Computed values

Within PBEsol, wurtzite AlN co-doped with Sr (12.5% of cation sites) and Zr (12.5% of cation sites) (zero stress, one Al36Sr6Zr6N48 SQS supercell, coherent switching path through the planar layered-hexagonal structure) (remark: the same calculation in r2SCAN+rVV10 missed its lab check; real films switch at far lower fields) is found to have a theoretical intrinsic coercivity from the steepest slope of the polarization-reversal path, forward of 25.4 MV/cm and an intrinsic coercive field from the maximum slope of the switching path, backward of 29.3 MV/cm.

IrCl(CO)3* → IrCl(CO)2* + CO* on Ir(111) precovered with 11.6 Al atoms/nm² (A = 1.03 nm²) was studied in harmonic transition-state theory on optB88-vdW//rev-vdW-DF2 (remark: the same calculation in rev-vdW-DF2 missed its lab check on clean surfaces' barriers; the surface itself rearranges; an adsorbed state may be short-lived; it may split as it lands; the search may have missed a lower arrangement of the layer; the path may rise further; only an estimate, as no saddle converged; may be too fast, as any rise to the separated fragments isn't counted; further bonds break past the saddle), where its log10 k_fwd (s⁻¹) at 200 °C equals -9.6, its log10 k_fwd (s⁻¹) at 300 °C equals -5.7 and its log10 k_fwd (s⁻¹) at 400 °C equals -3.0.